Simulation summary

r2SCAN meta-GGA run on CoPSe (P2₁3, no. 198) finished: volumetric mass density = 6.457 g/cm^3, average nearest-neighbor distance ⟨dNN⟩ = 2.279 Å, a-axis lattice constant = 5.580 Å, Se-site bond length averaged over the 4 nearest neighbours = 2.362 Å; vs measured: CoPSe (pyrite-type derivative, Pa-3): density = 6.29 g/cm³ (298 K, high-pressure modification, X-ray density)
r2SCAN meta-GGA run on Sr₂CuPBi (P2₁/m, no. 11) finished: volumetric mass density = 5.315 g/cm^3, average nearest-neighbor distance ⟨dNN⟩ = 2.593 Å, a-axis lattice constant = 7.490 Å, unit cell dimension b = 4.348 Å, c = 9.672 Å, cell angle beta (conventional cell) = 108.2 degrees
r2SCAN meta-GGA run on Hf2MoAs6 (C222) finished: volumetric mass density = 9.597 g/cm^3, average nearest-neighbor distance ⟨dNN⟩ = 2.722 Å, a-axis lattice constant = 5.104 Å, unit cell dimension b = 8.746 Å, c = 6.995 Å, Hf-site bond length averaged over the 12 nearest neighbours = 2.963 Å
r2SCAN+rVV10 run on CaGeCl₄ (C2/m, no. 12) finished: volumetric mass density = 2.675 g/cm^3, average nearest-neighbor distance ⟨dNN⟩ = 2.684 Å, a-axis lattice constant = 13.41 Å, unit cell dimension b = 3.975 Å, c = 6.903 Å, cell angle beta (conventional cell) = 120.9 degrees
r2SCAN meta-GGA run on Hf₃ScP₂ (P4̄m2, no. 115) finished: volumetric mass density = 10.13 g/cm^3, average nearest-neighbor distance ⟨dNN⟩ = 2.692 Å, a-axis lattice constant = 3.774 Å, c = 7.392 Å, P-site bond length averaged over the 9 nearest neighbours = 2.745 Å
GGA-PBEsol run on CaTaNbIr₃ (I4/mmm, no. 139) finished: volumetric mass density = 14.67 g/cm^3, average nearest-neighbor distance ⟨dNN⟩ = 2.740 Å, a-axis lattice constant = 4.217 Å, c = 22.68 Å, average Ir-site bond length (first coordination sphere) = 2.849 Å
GGA-PBEsol run on MgMoO4 (I41/a) finished: volumetric mass density = 4.724 g/cm^3, average nearest-neighbor distance ⟨dNN⟩ = 1.858 Å, a-axis lattice constant = 4.932 Å, c = 10.65 Å, Mg-site bond length averaged over the 8 nearest neighbours = 2.248 Å
r2SCAN meta-GGA run on WCu3 (Immm) finished: volumetric mass density = 12.38 g/cm^3, average nearest-neighbor distance ⟨dNN⟩ = 2.536 Å, a-axis lattice constant = 4.145 Å, unit cell dimension b = 4.146 Å, c = 5.844 Å, Cu-site bond length averaged over the 12 nearest neighbours = 2.666 Å
GGA-PBEsol run on Nb₃Mn₂Ag (P4/mmm, no. 123) finished: volumetric mass density = 9.109 g/cm^3, average nearest-neighbor distance ⟨dNN⟩ = 2.654 Å, a-axis lattice constant = 2.960 Å, c = 10.33 Å, average Nb-site bond length (first coordination sphere) = 2.705 Å
r2SCAN meta-GGA run on CaZn (Pm3̄m, no. 221) finished: volumetric mass density = 3.589 g/cm^3, average nearest-neighbor distance ⟨dNN⟩ = 3.165 Å, a-axis lattice constant = 3.654 Å, closest interatomic contact involving zinc = 3.165 Å; vs measured: CaZn (CrB type, Cmcm): density = 3.23 g/cm³ (X-ray density, X-ray diffraction)
r2SCAN meta-GGA run on B2 RhAl (Pm3̄m, no. 221), biaxial ε∥ = +1%, (110) plane finished: volumetric mass density = 8.069 g/cm^3, average nearest-neighbor distance ⟨dNN⟩ = 2.575 Å, distance from aluminum to the closest atom in its first coordination shell = 2.575 Å, d_max from Al to its first coordination shell = 2.605 Å, perpendicular strain ε⊥ along the (110) normal = -0.748 %; vs measured: unstrained RhAl (Pm-3m): density = 8.1 g/cm³ (X-ray)
HSE06+D3 run on ClF₅ (Cmc2₁, no. 36) finished: volumetric mass density = 2.502 g/cm^3, average nearest-neighbor distance ⟨dNN⟩ = 1.637 Å, Cl-site bond length averaged over the 5 nearest neighbours = 1.648 Å
r2SCAN meta-GGA run on Ir₂RhSe₈ (P1̄, no. 2) finished: volumetric mass density = 8.514 g/cm^3, average nearest-neighbor distance ⟨dNN⟩ = 2.465 Å, a-axis lattice constant = 6.016 Å, unit cell dimension b = 6.016 Å, c = 6.032 Å, average Se-site bond length (first coordination sphere) = 2.494 Å
r2SCAN meta-GGA run on HfRuFeGe (F4̄3m, no. 216) finished: volumetric mass density = 12.01 g/cm^3, average nearest-neighbor distance ⟨dNN⟩ = 2.636 Å, a-axis lattice constant = 6.088 Å, Hf-site bond length averaged over the 8 nearest neighbours = 2.636 Å
HSE06 hybrid DFT run on AgHg₂GaS₂Se₂ (Cm, no. 8) finished: volumetric mass density = 6.479 g/cm^3, average nearest-neighbor distance ⟨dNN⟩ = 2.448 Å, a-axis lattice constant = 15.22 Å, unit cell dimension b = 4.096 Å, c = 7.288 Å, cell angle beta (conventional cell) = 115.4 degrees
GGA-PBEsol run on K2LiSb (Cmcm) finished: volumetric mass density = 2.491 g/cm^3, average nearest-neighbor distance ⟨dNN⟩ = 3.101 Å, a-axis lattice constant = 10.42 Å, unit cell dimension b = 8.549 Å, c = 6.194 Å, Sb-site bond length averaged over the 2 nearest neighbours = 2.676 Å
GGA-PBEsol run on MoPdSi (Pnma, no. 62) finished: volumetric mass density = 9.076 g/cm^3, average nearest-neighbor distance ⟨dNN⟩ = 2.416 Å, a-axis lattice constant = 5.997 Å, unit cell dimension b = 3.863 Å, c = 7.280 Å, Mo-site bond length averaged over the 15 nearest neighbours = 2.892 Å
GGA-PBEsol run on BaCdIrZn₆ (P3m1, no. 156) finished: volumetric mass density = 8.492 g/cm^3, average nearest-neighbor distance ⟨dNN⟩ = 2.717 Å, a-axis lattice constant = 5.477 Å, c = 6.279 Å, Cd-site bond length averaged over the 18 nearest neighbours = 3.317 Å
r2SCAN meta-GGA run on BaLaFeRuO₆ (P4̄2₁m, no. 113) finished: volumetric mass density = 7.035 g/cm^3, average nearest-neighbor distance ⟨dNN⟩ = 2.116 Å, a-axis lattice constant = 5.536 Å, c = 8.151 Å
r2SCAN meta-GGA run on Mn₂As₂O₇ (C2/m, no. 12), AFM stacking of FM (100) layers finished: volumetric mass density = 4.433 g/cm^3, average nearest-neighbor distance ⟨dNN⟩ = 1.770 Å
GGA-PBEsol run on CsCl-type AgLi (Pm3̄m, no. 221) finished: volumetric mass density = 6.367 g/cm^3, average nearest-neighbor distance ⟨dNN⟩ = 2.689 Å, a-axis lattice constant = 3.105 Å, Li-site bond length averaged over the 8 nearest neighbours = 2.689 Å; vs measured: density = 5.99 g/cm³ (CsCl type), a = 3.174 Å (cubic)
r2SCAN meta-GGA run on Ir₄Rh₂NiAl₇ (C2/m, no. 12) finished: volumetric mass density = 10.99 g/cm^3, average nearest-neighbor distance ⟨dNN⟩ = 2.556 Å, a-axis lattice constant = 12.54 Å, unit cell dimension b = 4.227 Å, c = 8.959 Å, cell angle beta (conventional cell) = 128.9 degrees
r2SCAN meta-GGA run on Sb₃Ga₂N₅ (I4̄m2, no. 119) finished: volumetric mass density = 6.261 g/cm^3, average nearest-neighbor distance ⟨dNN⟩ = 2.023 Å, a-axis lattice constant = 3.224 Å, c = 29.34 Å, Sb-site bond length averaged over the 4 nearest neighbours = 2.371 Å
r2SCAN meta-GGA run on Mo₄Ru₃Al (Pmmm, no. 47) finished: volumetric mass density = 9.952 g/cm^3, average nearest-neighbor distance ⟨dNN⟩ = 2.646 Å, a-axis lattice constant = 2.823 Å, unit cell dimension b = 4.610 Å, c = 9.153 Å, average Mo-site bond length (first coordination sphere) = 2.841 Å
r2SCAN+rVV10 run on Sn₂CuO₃ (P2₁/m, no. 11) finished: volumetric mass density = 5.686 g/cm^3, average nearest-neighbor distance ⟨dNN⟩ = 2.041 Å, a-axis lattice constant = 5.971 Å, unit cell dimension b = 3.941 Å, c = 8.686 Å, cell angle beta (conventional cell) = 94.39 degrees
HSE06 hybrid DFT run on NaZn₄As₃ (P4/mmm, no. 123) finished: volumetric mass density = 5.005 g/cm^3, average nearest-neighbor distance ⟨dNN⟩ = 2.642 Å, a-axis lattice constant = 4.119 Å, c = 9.958 Å, Na-site bond length averaged over the 20 nearest neighbours = 3.776 Å
HSE06 hybrid DFT run on Ba₂Ni₃O₈ (C2/m, no. 12) finished: volumetric mass density = 5.705 g/cm^3, average nearest-neighbor distance ⟨dNN⟩ = 1.952 Å, a-axis lattice constant = 12.23 Å, unit cell dimension b = 5.824 Å, c = 4.999 Å, cell angle beta (conventional cell) = 109.0 degrees
GGA-PBEsol run on ε-Co (P4₁32, no. 213), biaxial ε∥ = -1.5%, (110) plane finished: volumetric mass density = 9.384 g/cm^3, average nearest-neighbor distance ⟨dNN⟩ = 2.314 Å, distance from cobalt to the closest atom in its first coordination shell = 2.233 Å, d_max from Co to its first coordination shell = 2.601 Å, perpendicular strain ε⊥ along the (110) normal = 1.393 %; vs measured: unstrained Co (hexagonal, P63/mmc): density = 8.89 g/cm³ (293 K)
GGA-PBEsol run on Mo₂Fe₃Ni₄ (C2/m, no. 12) finished: volumetric mass density = 9.595 g/cm^3, average nearest-neighbor distance ⟨dNN⟩ = 2.478 Å, a-axis lattice constant = 8.162 Å, unit cell dimension b = 3.560 Å, c = 7.580 Å, cell angle beta (conventional cell) = 111.0 degrees
r2SCAN meta-GGA run on Zr6Ge2N (P-31m) finished: volumetric mass density = 6.362 g/cm^3, average nearest-neighbor distance ⟨dNN⟩ = 2.414 Å, a-axis lattice constant = 6.256 Å, c = 5.441 Å, Ge-site bond length averaged over the 6 nearest neighbours = 2.637 Å
r2SCAN meta-GGA run on Zr₅Se₃S (Cm, no. 8) finished: volumetric mass density = 6.141 g/cm^3, average nearest-neighbor distance ⟨dNN⟩ = 2.715 Å, a-axis lattice constant = 14.68 Å, unit cell dimension b = 3.636 Å, c = 10.23 Å, cell angle beta (conventional cell) = 134.1 degrees
r2SCAN meta-GGA run on TaAu (P4/mmm, no. 123) finished: volumetric mass density = 18.12 g/cm^3, average nearest-neighbor distance ⟨dNN⟩ = 2.896 Å, a-axis lattice constant = 2.896 Å, c = 4.129 Å, Au-site bond length averaged over the 12 nearest neighbours = 2.904 Å